Simulation summary

thermal atomic layer deposition of Rh on the (111) face of rhodium from dicarbonyl(η5-ethylcyclopentadienyl)rhodium(I) and then N2H4, doses: 10 Pa for 2 s then 100 Pa for 10 s, with 5 s purges
functional: a mean-field microkinetic model on optB88-vdW//rev-vdW-DF2 (worse than guessing on published processes)
remark: this model missed its lab check; the model has no sink for the precursor's carbon, so any that stays limits growth; self-limited growth, with solid C favoured; not yet steady
net Rh growth per cycle (300 °C): 0.78 atoms/nm²

the reaction IrO(CH2CHCH2)* → IrO* + CH2CHCH2* on Ir(100)
functional: rev-vdW-DF2
remark: DFT didn't follow the whole path
Ir-C distance in the transition state (breaking bond): 3.17 Å
magnitude of the transition state's imaginary frequency (rigid slab): 173 cm-1
net Bader charge on the adsorbate in the transition state: -0.72 e
zero-point correction to the forward barrier: -0.04 eV

α-cristobalite SiO2(101) surface with 4.9 single silanols/nm², etch step (*O)3Si(CH3) + H2O(g) → (*O)2Si(CH3)(OH) + *OH (H2O breaking the Si-O back bond), 1.63 nm² slab model
functional: HSE06-D3(BJ)//r2SCAN+rVV10
remark: r2SCAN+rVV10 missed its lab check on barriers
activation barrier (from the adsorbed state): 2.23 eV

unmodified platinum (111), ordered monolayer of the phosphonic acid C12H11O3P (R-PO(OH)2 → RPO3H* + ½ H2, R = biphenyl-4-yl)
functional: rev-vdW-DF2
remark: not checked against measurements; a small difference, which magnifies errors; at one density or more, includes a rearrangement of the surface
reaction energy per added molecule (on going from 4.28 to 5.00 per nm², negative if favourable): -1.0 eV

ζ-Nb2O5, Ar interstitial defect (Ar_i)
functional: r2SCAN meta-GGA
remark: the guest may have taken a host atom's site
Bader charge of the Ar atom (defect charge +3): 0.02 e
Bader charge of the Ar atom (defect charge +2): 0.02 e

gas-phase dissociative electron attachment e⁻ + C2F5CH=CH2 → CH2CHCF2 + CF3⁻, parent molecule: 3,3,4,4,4-pentafluoro-1-butene
functional: CCSD(T)//ωB97X-D3(BJ)
remark: not checked against measurements
thermochemical threshold energy at 0 K: 1.92 eV

complex of Cr_Mo and a nearby H adatom in unsupported monolayer 2H-MoTe2
functional: r2SCAN+rVV10
remark: the same atoms are lower as another defect; such values missed their lab check
transition level above valence band (-1/-2): 1.50 eV
transition level below conduction band (-1/-2): -0.33 eV
transition level relative to the vacuum level (-1/-2): -3.58 eV

diamond (C), Mg–Be defect pair (Mg_C–Be_C), charge 0, spin 1, about C3v symmetry, nucleus: Mg with 1 Be at 1.90 Å and 6 C at 2.00 to 2.18 Å, part of the defect, 2.0 Å from the atom with the most spin
functional: PBEsol on HSE06 geometries
remark: the isotropic part lacks core polarization
isotropic ²⁵Mg hyperfine coupling a: 5.27 MHz
axial ²⁵Mg hyperfine coupling b (A∥ = a + 2b): 1.27 MHz

the aqueous conversion of [WF3(OH)2(H2O)]⁻ (octahedral, triplet) to [WF3(OH)2]⁻ (trigonal bipyramidal, triplet), balanced by liquid water
functional: PBE0-D3(BJ)/SMD//B3LYP-D4 with no outer waters
remark: not checked against measurements; a species may have a lower form
standard Gibbs energy change at 25 °C: 9.9 kJ/mol

TiN in Fm-3m, ordered alloy with Co on 1 of 8 Ti sites, neutral Ti7CoN8 cell of symmetry Fm-3m
functional: r2SCAN meta-GGA
remark: good to about 1 Å³
volume change per Co atom (from the pure host): -0.6 Å³

Al1 Rh1 in Pm-3m, vacancy-mediated migration of In, substitutional on the Al site, paired with an Al vacancy, chemical potentials limited by the elemental phases or spontaneous vacancy formation, competing compounds neglected
functional: optB86b-vdW on r2SCAN geometries
remark: the same calculation in r2SCAN missed its lab check; diffusion in real samples may be far faster
activation energy of diffusion with equilibrium vacancies (Rh-rich): 1.87 eV
activation energy of diffusion with equilibrium vacancies (Al-rich): 3.60 eV

substitutional Co on the Cu sublattice at the Al-terminated θ-CuAl2(001)/TiN(001) coincidence interface, one solute atom per 0.72 nm², with TiN strained 0.3% and 0.3% to fit a 1:4 surface-cell match at 0° rotation
functional: r2SCAN meta-GGA
remark: this method missed its lab check; an idealized interface, with no sites tried inside the TiN
Rice-Wang change in the work of separation per solute atom (negative if embrittling) (solute on the TiN fracture surface): 4.70 eV
change in the work of separation per area (solute on the TiN fracture surface): 1.05 J/m²

one magnesium atom incorporated substitutionally on the titanium sublattice 1.3 Å beneath the C49-TiSi2(021) surface terminated by silicon, a shortest, c intermediate, b longest axis, Mg relaxes off-site
functional: RPBE on rescaled rev-vdW-DF2 geometries
remark: the same calculation in rev-vdW-DF2 missed its lab check on pure metals; the real surface would probably be partly covered by its own adatoms
substitution energy (Mg taken from solid Mg, Ti returned to solid Ti): 1.76 eV
segregation energy (from the like site 4.5 Å deep, negative if this site is favored): -1.05 eV

single O atom on free-standing 1H-WSe2 (monolayer), two Se vacancies, one per face, at the shortest possible distance
functional: RPBE-D3(0) on r2SCAN+rVV10 geometries
remark: r2SCAN+rVV10 missed the one such barrier measured; bonds of the sheet break open; partly strain, at r2SCAN+rVV10's lattice constant
energy relative to the free atom (at the transition state for passing through): -4.87 eV
energy relative to ½ O2 (at the transition state for passing through): -1.99 eV
energy relative to an adatom on the pristine sheet (at the transition state for passing through): -2.39 eV

amorphous oxide of In and Ga in the atomic ratio 1:2, O atom (bonded to 1 In and 2 Ga; 2.21 Å from the defect) at interstitial H (charge +1; as a hydroxyl; nearest metals Ga at 2.3 Å, Ga at 2.4 Å, In at 2.8 Å, Ga at 3.0 Å and Ga at 3.0 Å)
functional: HSE06 on r2SCAN geometries
remark: such values missed their lab check; a learned potential made the glass
quadrupole coupling C_Q of ¹⁷O: 4.89 MHz

wurtzite AlN in P63mc, Hf on Al's site next to a vacancy of Al, charge +1, spin 3/2, about Cs symmetry, nucleus: Al with 4 N at 1.87 to 1.89 Å, 1.89 Å from the atom with the most spin, mean of 2 alike
functional: HSE06 hybrid DFT
remark: the ground state is unsure; the isotropic part lacks core polarization
principal ²⁷Al hyperfine value (smallest in size): -7.51 MHz
principal ²⁷Al hyperfine value (middle in size): -8.82 MHz
principal ²⁷Al hyperfine value (largest in size): -9.01 MHz

bare (0001)-oriented α-Al2O3 substrate, ordered monolayer of the carboxylic acid C12H25NO2 (R-COOH → RCOO* + H*, R = 11-aminoundecyl, H* on a surface anion), grafting density 3.41 molecules/nm², 2 per simulation cell
functional: r2SCAN+rVV10 on rev-vdW-DF2 geometries
remark: not checked against measurements
reaction energy per molecule (from the uncoated surface and the gas, negative if favourable): -3.35 eV

unmodified tantalum (110), ordered monolayer of the phosphonic acid C6H2F5O3P (R-PO(OH)2 → RPO3H* + ½ H2, R = pentafluorophenyl), grafting density 3.72 molecules/nm², 2 per simulation cell
functional: optB88-vdW on rev-vdW-DF2 geometries
remark: not checked against measurements
reaction energy per molecule (from the uncoated surface and the gas, negative if favourable): -3.64 eV

HfSiO4 in I41/amd, F on O's site next to N on O's site, in its lowest form at each charge
functional: r2SCAN meta-GGA
remark: the pair may not be bound; not checked against measurements
relaxation volume (charge +2, Fermi level at the valence band top): 3.4 Å³
relaxation volume (charge +2, Fermi level at the conduction band bottom): 11.3 Å³
slope of the formation energy with tensile biaxial strain in the (001) plane (charge +2, Fermi level at the valence band top): -4 meV/%
slope of the formation energy with tensile strain under uniaxial stress along [100] (charge +2, Fermi level at the valence band top, minimum over orientations): -8 meV/%
slope of the formation energy with tensile strain under uniaxial stress along [100] (charge +2, Fermi level at the valence band top, maximum over orientations): 4 meV/%

an extra C atom in amorphous TiN, mean over cells, without zero-point energy
functional: RPBE on rescaled r2SCAN geometries
remark: not checked against measurements; a site's energy may be too low, if the glass itself settled; a most stable site has a host atom moved to another place, and a lower one may have been missed; leaves out a cell with no converged saddle; for H in metallic glasses such barriers are mostly above the measured ones; a learned potential made the glass
activation energy of diffusion: 3.32 eV

single Ga adatom on uncoated InP(110)
functional: r2SCAN+rVV10
remark: this method missed its lab check on metal adatoms
adsorption energy from the free atom (negative if bound): -2.081 eV

B4 ZnO, Si–Cu defect pair (Si_Zn–Cu_Zn), charge +2, spin 1/2, about C1 symmetry, nucleus: Si with 4 O at 1.64 to 1.67 Å, part of the defect, 3.54 Å from the atom with the most spin
functional: DD-PBE0 on HSE06 geometries
remark: the isotropic part lacks core polarization
isotropic ²⁹Si hyperfine coupling a: 0.14 MHz
axial ²⁹Si hyperfine coupling b (A∥ = a + 2b): -0.30 MHz

Ru65Nb35 (amorphous), generated by the melt-quench method, ionic motion neglected
functional: LDA + Kubo-Greenwood on PBEsol geometries
remark: the same calculation in r2SCAN missed its lab check on glasses; a learned potential made the glass
residual resistivity: 113 μΩ cm

C on Ga's site with added H near the interface of Al2O3 on GaN(0001), depth 3.3 Å in the GaN, Ga-polar (0001) face against Al2O3, interface 1
functional: r2SCAN meta-GGA
remark: one site in one model; the passivant doesn't stay bonded at the defect; the same calculation in HSE06 missed its lab check
transition level above valence band of GaN (+2/0): 1.62 eV